First-principles data

Q: What does DFT (PBEsol) give for the (100) face of In<sub>3</sub>P<sub>2</sub>Sb (I-4m2) (6.6 Å film)?
A: The ionization potential (IP) is 4.73 eV.

Q: What does DFT (PBEsol) give for V<sub>Ge</sub><sup>0</sup> (site 2 of 2) in a sheet of GeAsSe (24-atom cell)?
A: The ionization potential (IP) is 5.17 eV.

Q: What does DFT (PBEsol) give for the (110) face of InAlN<sub>2</sub> (I-42d) (10.1 Å film)?
A: The ionization potential (IP) is 5.38 eV.

Q: What does AM05 give for a film with its surfaces parallel to the (11-20) planes of cadmium silicon phosphide (CdSiP<sub>2</sub>) (about 8 Å thick (on the ordered crystal's own axes))?
A: The ionization potential (IP) is 5.03 eV.

Q: What does PBE0@PBE give for a free-standing 2D crystal of diindium pentatelluride (In<sub>2</sub>Te<sub>5</sub>) (Cmc2<sub>1</sub>) (1 layer)?
A: The ionization potential (IP) is 5.74 eV.

Task: estimate the HSEsol result for the (010) face of InAl<sub>2</sub>As<sub>3</sub> (Imm2) (6.2 Å film).
Answer: ionization potential (IP) 5.65 eV

Task: estimate the HSE06@PBE result for the (001) surface of anatase HfO2 (I41/amd) (7.8 Å film).
Answer: ionization potential (IP) 7.14 eV

Q: What does DFT (PBE) give for the (110) surface of zinc-blende InP (F-43m) (12.5 Å film)?
A: The ionization potential (IP) is 5.05 eV.
In the lab, it shows an ionisation energy of 5.77 eV (single crystal, (110) face, 1x1 surface).